Within DFT-HSE06, interstitial Ru in monoclinic HfO2 (P21/c) (net spin 2 μB at charge +2 and 1 μB at charge +1) (remark: the spin is unsure; the host also self-traps holes; such barriers missed their lab check, and real ones can be far lower) is found to have an Eb,p (classical, CC diagram, q = +1 before capture) of 0.99 eV and a Marcus barrier for hole capture in charge state +1 of 0.98 eV.